{"compound": "SiMe2(NMe2)2 adsorbed on chlorinated monoclinic HfO2(-111), with 2.3 terminal Cl and 6.9 bridging Cl per nm²", "system": "molecular adsorption, coverage 0.76 nm⁻²", "method": "r²SCAN+rVV10", "minimum non-bonding separation of adsorbate H from surface Hf [Å]": 3.51, "largest change in d(Si–N) from the free to the adsorbed molecule [Å]": 0.013}
{"compound": "Si(100)-(2×1), with one H on each dimer atom", "system": "band of the rock of BH2 bonded to B (mixed with the wag of H bonded to two B; one mode per cell) at the reacting site after the step Si-H* + B2H6 → Si-B2H5* + H2, 1.2 nm² cell", "method": "GGA-PBEsol", "remark": "the product may have lower forms", "ω_harm [cm-1]": 830}
{"compound": "Co(PF3)4* → Co(PF3)3* + PF3* on Co/Si-terminated CoSi2(110)", "method": "rev-vdW-DF2", "transition-state Co–P bond length for the bond being broken [Å]": 2.22, "magnitude of the TS imaginary frequency with the slab atoms held fixed [cm-1]": 52, "net charge on the adsorbate at the saddle point (Bader partitioning) [e]": -0.54, "zero-point energy correction to the forward activation energy [eV]": 0.00}
{"compound": "thermal ALD of ZrAl3 on Al-terminated D023-ZrAl3(110) from ZrCl4, then Al(CH3CH(CH2)CH3)3", "system": "doses: 10 Pa for 2 s then 100 Pa for 10 s, with 5 s purges", "method": "a mean-field microkinetic model on RPBE//rev-vdW-DF2 (worse than guessing on published processes)", "remark": "this model missed its lab check; no growth of ZrAl3; that may be false, as this functional puts deposition too far uphill", "net GPC (Al, 100 °C) [atoms/nm²]": 0.00, "net GPC (Zr, 100 °C) [atoms/nm²]": 0.00}
{"compound": "amorphous Ga-Zn oxide (Ga:Zn = 1:1)", "system": "Ga atom (bonded to 4 O; 3.31 Å from the defect) at an O vacancy (charge +2; the missing O was bonded to 2 Ga and 1 Zn; nearest metals Zn at 1.5 Å, Ga at 2.1 Å, Ga at 2.9 Å, Zn at 3.1 Å and Ga at 3.3 Å)", "method": "LAK on r²SCAN geometries", "remark": "such values missed their lab check; a learned potential made the glass; includes a lasting rearrangement of the glass; the sign means little, as η is near 1", "⁷¹Ga NMR quadrupolar coupling parameter C_Q [MHz]": 12.3}
{"compound": "alpha-quartz GeO2", "space_group": "P3_121, No. 152", "system": "Hf dopant on a Ge site, charge +1, spin 1/2, about C1 symmetry, nucleus: Ge with 4 O at 1.72 to 1.74 Å, 4.33 Å from the atom with the most spin", "method": "HSE", "site spin magnetisation (Voronoi-cell integration) [electrons]": -0.001, "net p-electron spin within the atom's projector augmented-wave sphere [electrons]": -0.001, "integrated d spin density inside the atomic PAW sphere [electrons]": 0.001}
{"compound": "RhH(PF3)4* on CO-precovered Rh(111), 5.7 CO nm⁻²", "system": "1.57 nm² surface supercell", "method": "rev-vdW-DF2", "Bader charge on the adsorbate (net) [e]": -0.23, "Δφ on adsorption [eV]": -0.28, "highest harmonic vibrational frequency of the adsorbate [cm-1]": 1249}
{"compound": "O vacancy with added NH near the interface of monoclinic HfO2(001) on amorphous SiO2", "system": "0.7 Å from interface 1 in m-HfO2", "method": "HISS", "remark": "one site in one model; the passivant doesn't stay bonded at the defect; the defect moves or rebonds away from this site; the same calculation in HSE06 missed its lab check", "CTL (+4/+3) relative to the m-HfO2 VBM [eV]": 1.62}
{"compound": "amorphous InZnO_x (In/Zn = 1/2)", "system": "O atom (bonded to 4 Zn; 2.78 Å from the defect) at an O vacancy (charge +2; the missing O was bonded to 2 In and 2 Zn; nearest metals Zn at 2.2 Å, Zn at 2.7 Å, In at 2.8 Å, In at 3.0 Å and Zn at 3.1 Å)", "method": "r²SCAN", "remark": "not checked against measurements; a learned potential made the glass; without the cell's charged background, about 0.2 eV higher per unit of positive charge; with the core hole its sign may differ", "initial-state O 1s core-level shift (CLS) from the mean O binding energy in the defect-free film [eV]": 0.47, "initial-state ΔBE(O 1s) vs. the same atom without the defect [eV]": 0.22}
{"compound": "H transfer from adsorbed SiH2C(CH3)(NCH3)2 to the Ni/Si-terminated NiSi(010) surface (unit cell with b < a < c) to give SiHC(CH3)(NCH3)2* and H*", "method": "harmonic transition-state theory on optB88-vdW//rev-vdW-DF2", "remark": "the same calculation in rev-vdW-DF2 missed its lab check on barriers", "decadic logarithm of the forward rate coefficient in s⁻¹ at 200 °C": 8.9, "decadic logarithm of the forward rate coefficient in s⁻¹ at 300 °C": 9.7, "decadic logarithm of the forward rate coefficient in s⁻¹ at 400 °C": 10.3, "log10 kb (s⁻¹ per site, unit coverages) at 300 °C": 8.8}
{"compound": "the gas-phase ligand exchange VCl4 + BH3 → VHCl3 + BH2Cl", "method": "PBE0-D3(BJ)//ωB97X-D3(BJ)", "remark": "not checked against measurements", "H(products) − H(reactants) at 298 K [kJ/mol]": 32.4}
{"compound": "Si-O bond breaking by H3PO4(aq) in SiO2 modeled as a Si(OSiH3)F2-OSiH3 cluster", "system": "associative pathway, 2 additional explicit waters, etchant concentration 1 mol/L", "method": "ωB97M-V/SMD//B3LYP-D4", "remark": "this method missed its lab check", "gas-phase ΔEel part of the activation Gibbs energy at 25 °C [kJ/mol]": -6.3, "continuum solvation component of the Gibbs free energy barrier at 25 °C [kJ/mol]": 1.5, "zero-point energy contribution to the Gibbs free energy of activation at 25 °C [kJ/mol]": 6.2, "thermal enthalpy contribution to ΔG‡ at 25 °C [kJ/mol]": -0.2, "entropic contribution (−TΔS‡) to the Gibbs free energy of activation at 25 °C [kJ/mol]": 58.0}
{"compound": "α-cristobalite SiO2(101) at a hydroxyl coverage of 4.9 nm⁻² (one OH per silanol Si)", "system": "reaction O-Ge(OEt)3* + H2O → O-Ge(OH)(OEt)2* + EtOH (co-reactant's ligand exchange; following O-H* + Ge(OEt)4 → O-Ge(OEt)3* + EtOH; the grafted Ge is bonded to one O of the surface), 1.63 nm² surface cell", "method": "rev-vdW-DF2//r²SCAN+rVV10", "remark": "r2SCAN+rVV10 missed its lab check on barriers; a higher saddle may lie on the way", "activation energy from the adsorbed state [eV]": 0.87, "TS energy relative to isolated reactants [eV]": 0.15, "reverse activation barrier Ea,r with respect to the adsorbed products [eV]": 0.60, "overall energy barrier including desorption (largest rise from any state to a subsequent one) [eV]": 1.10}
{"compound": "amorphous In-Ga-Zn-O (In:Ga:Zn = 1:1:2)", "system": "O atom (bonded to 2 Ga and 1 Zn; 2.88 Å from the defect) at an O vacancy (charge +2; the missing O was bonded to 1 In and 2 Ga; nearest metals Ga at 1.8 Å, In at 2.4 Å, Ga at 2.7 Å, Ga at 3.2 Å and In at 3.6 Å)", "method": "r²SCAN", "remark": "such values missed their lab check; a learned potential made the glass", "oxygen-17 quadrupolar coupling C_Q [MHz]": 4.06, "quadrupole asymmetry parameter η": 0.77}
{"compound": "monoclinic ZrO2", "space_group": "P21/c", "system": "Sc on Zr's site next to Ta on Zr's site, charge -1, spin 1/2, about C1 symmetry, nucleus: Zr with 7 O at 2.05 to 2.28 Å, 3.45 Å from the atom with the most spin", "method": "DD-PBE0 on HSE06 geometries", "remark": "hardly checked against measurements for such a metal; the isotropic part is numerically unsure by about 3 MHz; the isotropic part lacks core polarization", "isotropic component of the ⁹¹Zr hyperfine tensor [MHz]": -12.2}
{"compound": "amorphous GaZnO_x (Ga/Zn = 2/1)", "system": "O atom (bonded to 3 Ga at 1.80 to 2.00 Å), pristine structure from quench run 5", "method": "LAK on r²SCAN geometries", "remark": "such values missed their lab check; a learned potential made the glass", "oxygen-17 quadrupolar coupling C_Q [MHz]": 4.71}
{"compound": "ZrSi2", "space_group": "Cmcm", "system": "free-standing 0.93 nm diameter [100] nanowire, 15 atoms per repeat, as Zr5Si10, 300 K, current along the wire", "method": "r²SCAN", "remark": "not checked against measurements; partly reconstructed from the ideal cut; magnetic here, unlike the bulk, perhaps spuriously; its moments gain little, and may vanish with more k-points", "ballistic conductance at -0.2 eV relative to the Fermi level [G₀]": 3.03, "ballistic conductance at -0.1 eV relative to the Fermi level [G₀]": 1.58, "ballistic conductance at +0.1 eV relative to the Fermi level [G₀]": 2.67, "ballistic conductance at +0.2 eV relative to the Fermi level [G₀]": 3.60}
{"compound": "cubic GaP", "system": "complex of an O dopant on a P site and a Ga vacancy, charge 0, spin 1, about C3v symmetry, nucleus: Ga with 4 P at 2.36 to 2.39 Å, 2.36 Å from the atom with the most spin, mean of 6 alike", "method": "DD-PBE0 on HSE06 geometries", "remark": "the isotropic part lacks core polarization", "isotropic hf interaction constant a of ⁶⁹Ga [MHz]": -6.16, "b(⁶⁹Ga) (axial hf term, A∥ = a + 2b) [MHz]": 3.34}
{"compound": "gas-phase oxidative addition NbCp(CO)3 + CH3OH → NbH(CH3O)Cp(CO)3", "method": "ωB97M-V//ωB97X-D3(BJ)", "remark": "this method missed its lab check on activation energies", "298 K activation enthalpy for the singlet channel measured from the separated-reactant asymptote [kJ/mol]": 40.3}
{"compound": "Mo(110)-(2×1)-O (θ = 1/2, 3-fold hollow sites)", "system": "N atom (in C9H24HfN3; bonded to 2 C and Hf; one of 2 alike) of reacted Hf(NEtMe)4 (split into C9H24HfN3 (on Mo and O) and C3H8N (on Mo)), adsorbate coverage of 0.55 per nm²", "method": "r²SCAN on r²SCAN+rVV10 geometries", "remark": "other products may be lower", "ground-state partial charge on N from Bader analysis [e]": -1.30, "Bader charge on N in the core-hole state, including the charge of the hole [e]": -1.20, "change in adsorbate Bader electron population from the ground state to the core-hole state (overestimates electron transfer)": 0.45, "highest minus lowest initial-state N 1s core-level shift (CLS) among like atoms [eV]": 0.09}
{"compound": "gas-phase reaction WCl5 + SiH3OH → W(OSiH3)Cl4 + HCl", "system": "second reactant: a molecular model of a lone silanol, in its smallest model; surface modeled: silica", "method": "transition-state theory with Eckart tunneling on PBE0-D3(BJ)//ωB97X-D3(BJ)", "remark": "not checked against measurements; strong spin-orbit coupling is left out", "common logarithm of the high-pressure limiting rate coefficient in cm³ molecule⁻¹ s⁻¹ at 100 °C": -14.0, "common logarithm of the high-pressure limiting rate coefficient in cm³ molecule⁻¹ s⁻¹ at 200 °C": -14.1, "common logarithm of the high-pressure limiting rate coefficient in cm³ molecule⁻¹ s⁻¹ at 300 °C": -14.1, "common logarithm of the high-pressure limiting rate coefficient in cm³ molecule⁻¹ s⁻¹ at 400 °C": -14.1}
{"compound": "h-BN", "system": "complex of a Be dopant on a B site and a Si dopant on a B site, at the measured lattice, charge 0, atom: Si with 4 N at 1.62 to 2.01 Å, part of the defect", "method": "PBEsol ΔSCF on r²SCAN geometries", "remark": "such values missed their lab check; the frozen core may make Si's shifts 10 to 20% too large", "ΔEB(Si 2p) relative to Si_B (q = +1) [eV]": -1.20}
{"compound": "gaseous H2CS", "system": "name: thioformaldehyde", "method": "binary-encounter-Bethe (BEB) theory on G0W0 levels//ωB97X-D3(BJ)", "remark": "this method missed its lab check", "maximum total EI cross section [Å²]": 6.63}
{"compound": "Si3N4(0001) (β phase, NH2: 6.0 nm⁻², NH: 6.0 nm⁻²)", "system": "surface N atom (bonded to H and Si, and to Si of the adsorbate; donating an H bond to N; level with the adsorbate-free surface's top heavy atom) beside the adsorbed product of the step N-SiCl3* + N2H4 → N-SiCl2(NHNH2)* + HCl (earlier: SiCl4 binds at N-H and loses Cl as HCl), adsorbate coverage of 0.67 per nm²", "method": "HSE06 ΔSCF on r²SCAN+rVV10 geometries", "remark": "its lab check passed, but had no case like this; the product may have lower forms", "N 1s BE (vs. E_vac of the adsorbate-free surface, one-point calibration to experiment) [eV]": 401.63, "N 1s binding energy shift relative to the substrate peak [eV]": 1.19}